{"compound": "Tl₂ZnTe₂(110)", "space_group": "Ibam", "method": "r²SCAN", "E_surf [J m-2]": 0.17}
{"compound": "BeSiSb₂(110)", "space_group": "I4̄2d", "method": "r²SCAN+rVV10", "E_surf [J m-2]": 0.96}
{"compound": "BiScSe₂(011̄8)", "space_group": "R3̄m", "method": "r²SCAN+rVV10", "remark": "perhaps lowered by a distortion", "E_surf [J m-2]": 0.43}
{"compound": "Fe₇Sn(310)", "space_group": "Im3̄m", "method": "r²SCAN", "E_surf [J m-2]": 1.92}
{"compound": "Au₃Sn₂Si₃P₆(100)", "space_group": "I4̄3m", "method": "r²SCAN", "remark": "may be polar", "E_surf [J m-2]": 0.83}
{"compound": "Pb₃Lu₂O₆(112̄0)", "space_group": "R3̄c", "method": "r²SCAN", "E_surf [J m-2]": 0.34}
{"compound": "gamma-ferric oxyhydroxide(010)", "space_group": "Cmc2₁", "expt.": "FeO(OH) (lepidocrocite (γ), Cmcm): mean surface energy = 0.62 J/m² (surface enthalpy, unhydrated surface)", "method": "r²SCAN+rVV10", "E_surf [J m-2]": 0.47}
{"compound": "LuTaP2", "space_group": "P63/mmc", "system": "(11-22) surface", "method": "r²SCAN", "E_surf [J m-2]": 1.71}
{"compound": "PbGe₂O₆(202̄1)", "space_group": "P321", "method": "r²SCAN", "remark": "may be polar", "E_surf [J m-2]": 1.31}
{"compound": "Zr₃W₃Sb₄Te₁₀(213̄1)", "space_group": "R3m", "method": "r²SCAN+rVV10", "remark": "may be polar", "E_surf [J m-2]": 0.93}
{"compound": "Sr₂LaGeN(121)", "space_group": "Pnma", "method": "r²SCAN", "E_surf [J m-2]": 0.75}
{"compound": "lizardite (Mg₃Si₂O₅(OH)₄)", "space_group": "P31m", "system": "(101̄0) facet", "method": "r²SCAN+rVV10", "E_surf [J m-2]": 1.76}